Calculated properties

Crystal; Case; Method; Remark; Result
SiMe4 adsorbed on hydroxylated bixbyite Y2O3(111), with 3.1 bridging OH per nm²; adsorbed without dissociation, 0.52/nm²; r2SCAN+rVV10; -; "total Bader charge summed over the adsorbate atoms, net of nuclear charge -0.04 e; vacuum level shift ΔE_vac due to adsorption -0.04 eV"
atomic S adsorbed on Si0.5Ge0.5(100)-(2×1), with one H on each dimer atom; at an adsorbate coverage of 0.82 per square nanometre; r2SCAN+rVV10; "one random arrangement of the alloy; a bond of the surface opens"; "total Bader charge summed over the adsorbate atoms, net of nuclear charge -1.09 e; vacuum level shift ΔE_vac due to adsorption 0.19 eV; adsorbate magnetic moment, Hirshfeld spin analysis, magnitude 0.00 μ_B"
Cr(CO)6 adsorbed on bare anatase TiO2(101); coverage 0.86 per nm², intact; r2SCAN+rVV10; -; "total Bader charge summed over the adsorbate atoms, net of nuclear charge 0.01 e; vacuum level shift ΔE_vac due to adsorption -0.57 eV"
Ni(CO)4 adsorbed on the Ni-precovered (22.4 nm⁻²), Al/Ni-terminated (110) surface of NiAl; slab cell with a surface area of 0.94 nm²; rev-vdW-DF2; "the surface itself rearranges; an adsorbed state may be short-lived; it may split as it lands"; "q_Bader(ads) -1.02 e; adsorption-induced work function shift Δφ 0.36 eV; highest harmonic wavenumber of the adsorbate 2071 cm^-1"
SiH(NMe2)3 adsorbed on dried amorphous SiO2, with strained, exposed Si and 1.4 free OH per nm²; coverage 0.69 per nm², intact; r2SCAN+rVV10; "one small patch, and a learned potential made the glass; the surface is metastable, as it has a lower form; at best metastable, as a reacted form is lower in r2SCAN+rVV10"; "total Bader charge summed over the adsorbate atoms, net of nuclear charge 0.10 e; vacuum level shift ΔE_vac due to adsorption -1.28 eV"
NH2_ads on platinum (111); -; rev-vdW-DF2; -; "q_Bader(ads) -0.12 e; work function shift on adsorption at 1 adsorbate per 1.29 nm² -0.51 eV; highest harmonic wavenumber of the adsorbate 3434 cm^-1"
HfCl4/MgO(100), clean surface; adsorbed without dissociation, 0.71/nm²; r2SCAN+rVV10; a bond of the surface opens; "total Bader charge summed over the adsorbate atoms, net of nuclear charge -0.40 e; vacuum level shift ΔE_vac due to adsorption 0.95 eV"
AlMe2(OiPr) adsorbed on β-Si3N4(0001) with 6.0 OH and 6.0 NH per nm²; adsorbed without dissociation, 0.67/nm²; r2SCAN+rVV10; the surface is metastable, as it has a lower form; "total Bader charge summed over the adsorbate atoms, net of nuclear charge 0.09 e; vacuum level shift ΔE_vac due to adsorption -0.23 eV"
N2 adsorbed on Rh(111) precovered with 6.0 N per nm²; 1.01 nm² cell; rev-vdW-DF2; the layer has a lower arrangement that the search missed; "q_Bader(ads) -0.11 e; adsorption-induced work function shift Δφ -0.07 eV; highest harmonic wavenumber of the adsorbate 2194 cm^-1"
adsorbed SiH2CH2CHCH2 on the Si-terminated (011) facet of IrSi (axes chosen so that b < a < c); -; rev-vdW-DF2; -; "q_Bader(ads) -0.16 e; work function shift on adsorption at 1 adsorbate per 1.57 nm² -0.34 eV; highest harmonic wavenumber of the adsorbate 3012 cm^-1"
CH3CH2CH2 on the Co/Si-terminated (110) surface of CoSi2; -; rev-vdW-DF2; -; "q_Bader(ads) -0.58 e; work function shift on adsorption at 1 adsorbate per 1.21 nm² -0.43 eV; highest harmonic wavenumber of the adsorbate 3017 cm^-1"
1,3-dimethylimidazol-2-ylidene adsorbed on Si(100)-(2×1), with one Cl on each dimer atom; coverage 0.85 per nm², intact; r2SCAN+rVV10; a bond of the surface opens; "total Bader charge summed over the adsorbate atoms, net of nuclear charge 0.02 e; vacuum level shift ΔE_vac due to adsorption -1.54 eV"
SiF3 adsorbed on Si-terminated tetragonal MoSi2(112) precovered with 7.3 Si per nm²; 1.24 nm² cell; rev-vdW-DF2; "the surface itself rearranges; the layer rearranges into a lower form than its reference; the search may have missed a lower arrangement of the layer"; "q_Bader(ads) -0.27 e; adsorption-induced work function shift Δφ 0.29 eV; highest harmonic wavenumber of the adsorbate 900 cm^-1"
Si2_ads on molybdenum (110); -; rev-vdW-DF2; -; "q_Bader(ads) -0.53 e; work function shift on adsorption at 1 adsorbate per 1.12 nm² 0.07 eV; highest harmonic wavenumber of the adsorbate 318 cm^-1"
CH3C(CH3)CH3 adsorbed on Ru(0001); -; rev-vdW-DF2; -; "q_Bader(ads) -0.20 e; work function shift on adsorption at 1 adsorbate per 1.02 nm² -0.71 eV; highest harmonic wavenumber of the adsorbate 2928 cm^-1"
O3 adsorbed on bare Pd(111); coverage 0.95 per nm², intact; r2SCAN+rVV10; at best metastable, as a reacted form is lower in r2SCAN+rVV10; "total Bader charge summed over the adsorbate atoms, net of nuclear charge -0.75 e; ΔWF on adsorption 0.40 eV"
cyclo[C(CH2)CCHCHCH] adsorbed on Si-terminated ZrSi2(021) (axes c < a < b); -; rev-vdW-DF2; -; "q_Bader(ads) -1.81 e; work function shift on adsorption at 1 adsorbate per 0.92 nm² -0.85 eV; highest harmonic wavenumber of the adsorbate 3141 cm^-1"
surface-bound CH2CH on (210)-oriented TiSi (silicon termination, axial lengths b < c < a); -; rev-vdW-DF2; -; "q_Bader(ads) -1.21 e; work function shift on adsorption at 1 adsorbate per 0.97 nm² -0.12 eV; highest harmonic wavenumber of the adsorbate 3088 cm^-1"
COH adsorbed on Sc/Si-terminated ScSi(010) (axes c < a < b); -; rev-vdW-DF2; "the program warned about an electronic state; some starts fell apart, so it may be short-lived"; "q_Bader(ads) -1.94 e; work function shift on adsorption at 1 adsorbate per 1.16 nm² -0.09 eV; highest harmonic wavenumber of the adsorbate 3659 cm^-1"
freestanding MoS2 monolayer with adsorbed TiCl4; adsorbed without dissociation, 0.72/nm²; r2SCAN+rVV10; -; "total Bader charge summed over the adsorbate atoms, net of nuclear charge -0.01 e; vacuum level shift ΔE_vac due to adsorption 0.00 eV"
CH2CHCH adsorbate on the silicon-terminated (111) face of TiSi2 in the C54 structure; -; rev-vdW-DF2; -; "q_Bader(ads) -1.36 e; work function shift on adsorption at 1 adsorbate per 1.36 nm² -0.30 eV; highest harmonic wavenumber of the adsorbate 3048 cm^-1"
SiCl4 adsorbed on bare 4H-SiC(11-20); coverage 0.93 per nm², intact; r2SCAN+rVV10; at best metastable, as a reacted form is lower in r2SCAN+rVV10; "total Bader charge summed over the adsorbate atoms, net of nuclear charge 0.00 e; vacuum level shift ΔE_vac due to adsorption -0.71 eV"
(3-aminopropyl)triethoxysilane adsorbed on bare α-MoO3(010); adsorbed without dissociation, 0.77/nm²; r2SCAN+rVV10; -; "total Bader charge summed over the adsorbate atoms, net of nuclear charge 0.27 e; vacuum level shift ΔE_vac due to adsorption -1.34 eV"
Co(cyclo[C(CHCH3)CHCHCHCH]) adsorbed on Al/Co-terminated CoAl(110); -; rev-vdW-DF2; the program warned about an electronic state; "q_Bader(ads) -1.10 e; work function shift on adsorption at 1 adsorbate per 0.91 nm² -1.08 eV; highest harmonic wavenumber of the adsorbate 3056 cm^-1"